{"compound": "HfZrO4", "space_group": "Pc, #7", "system": "W_Hf defect, polar orthorhombic phase, Hf and Zr in alternate (001) planes, charge -1, spin 3/2, about C1 symmetry, nucleus: O with 1 Hf at 2.03 Å and 2 Zr at 2.03 to 2.14 Å, 2.8 Å from the atom with the most spin", "method": "PBEsol on HSE06 geometries", "remark": "the sign means little, as η is near 1", "CQ(¹⁷O) [MHz]": 0.85}
{"compound": "m-HfO2", "system": "Sr_Hf–W_Hf center, charge +1, spin 1/2, about C1 symmetry, nucleus: O with 2 Hf at 2.03 to 2.08 Å, 1 O at 2.07 Å and 1 Sr at 2.37 Å, with the most spin", "method": "r2SCAN on HSE06 geometries", "remark": "this charge is never the stable one", "CQ(¹⁷O) [MHz]": -7.70, "spin density integrated over the atom's Voronoi cell [electrons]": 0.505}
{"compound": "monoclinic ZrO2", "system": "Y_Zr defect, charge +1, spin 1, about C1 symmetry, nucleus: O with 2 Zr at 2.01 to 2.14 Å and 1 Y at 2.17 Å, 2.83 Å from the atom with the most spin", "method": "r2SCAN on HSE06 geometries", "remark": "a lower, rearranged state exists", "CQ(¹⁷O) [MHz]": -0.91, "spin density integrated over the atom's Voronoi cell [electrons]": 0.055}
{"compound": "α-Al2O3", "system": "Y_Al–Zn_Al center, charge +1, spin 1, about C1 symmetry, nucleus: O with 4 Al at 1.86 to 2.00 Å, 4.7 Å from the atom with the most spin", "method": "r2SCAN on HSE06 geometries", "CQ(¹⁷O) [MHz]": 1.22, "spin density integrated over the atom's Voronoi cell [electrons]": 0.084}
{"compound": "zircon (ZrSiO4)", "system": "F_O defect, charge 0, spin 1/2, about Cs symmetry, nucleus: O with 1 Si at 1.63 Å and 2 Zr at 2.20 to 2.26 Å, 2.26 Å from the atom with the most spin", "method": "DD-PBE0 on HSE06 geometries", "remark": "this charge is never the stable one; the sign means little, as η is near 1", "CQ(¹⁷O) [MHz]": 2.92}
{"compound": "ZnO", "system": "Ir_Zn defect, charge +2, spin 1/2, about Cs symmetry, nucleus: O with 1 Ir at 1.92 Å and 3 Zn at 2.03 to 2.11 Å, 1.92 Å from the atom with the most spin", "method": "r2SCAN on HSE06 geometries", "remark": "sensitive to the k-mesh", "CQ(¹⁷O) [MHz]": 5.20, "spin density integrated over the atom's Voronoi cell [electrons]": 0.085}
{"compound": "α-quartz GeO2", "space_group": "P3121", "system": "F on O's site next to a vacancy of O, charge 0, spin 1/2, about C1 symmetry, nucleus: O with 2 Ge at 1.76 to 1.77 Å, 4.38 Å from the atom with the most spin", "method": "r2SCAN on HSE06 geometries", "remark": "this charge is never the stable one", "CQ(¹⁷O) [MHz]": -6.79, "spin density integrated over the atom's Voronoi cell [electrons]": 0.047}
{"compound": "4H-SiC", "system": "O_C–Ti_Si center, 4H polytype, charge -1, spin 1/2, on the hexagonal site of C and the quasi-cubic site of Si, about Cs symmetry, nucleus: O with 2 Si at 1.68 Å and 1 Ti at 2.04 Å, part of the defect, 2.04 Å from the atom with the most spin", "method": "PBEsol on HSE06 geometries", "remark": "the sign means little, as η is near 1", "CQ(¹⁷O) [MHz]": 5.96}
{"compound": "rutile TiO2", "space_group": "P42/mnm, #136", "system": "Pd_Ti defect, charge +2, spin 1, about Cs symmetry, nucleus: O with 3 Ti at 1.91 to 2.10 Å, 2.7 Å from the atom with the most spin", "method": "r2SCAN on HSE06 geometries", "remark": "a lower, rearranged state exists", "CQ(¹⁷O) [MHz]": -1.63, "spin density integrated over the atom's Voronoi cell [electrons]": 0.081}
{"compound": "β-Ga2O3", "space_group": "C2/m", "system": "K on Ga's site, charge +1, spin 3/2, on the Ga site with 4 O at a mean 1.84 Å, about C1 symmetry, nucleus: O with 2 Ga at 1.86 to 1.88 Å and 1 K at 2.31 Å, 3.84 Å from the atom with the most spin", "method": "r2SCAN on HSE06 geometries", "remark": "a lower, rearranged state exists; the sign means little, as η is near 1", "CQ(¹⁷O) [MHz]": 10.5}
{"compound": "zircon-type HfSiO4", "system": "Sb_Hf defect, charge 0, spin 1/2, about D2d symmetry, nucleus: O with 1 Si at 1.62 Å and 2 Hf at 2.11 to 2.27 Å, 4.54 Å from the atom with the most spin, mean of 4 alike", "method": "PBEsol on HSE06 geometries", "remark": "this charge is never the stable one; the sign means little, as η is near 1", "CQ(¹⁷O) [MHz]": -2.60}
{"compound": "bixbyite Y2O3", "system": "H_i–H_i center, charge -1, spin 1/2, about C3 symmetry, nucleus: O with 4 Y at 2.25 to 2.31 Å and 1 H at 2.53 Å, 2.53 Å from the atom with the most spin, mean of 3 alike", "method": "r2SCAN on HSE06 geometries", "remark": "this charge is never the stable one", "CQ(¹⁷O) [MHz]": -0.96, "spin density integrated over the atom's Voronoi cell [electrons]": 0.046}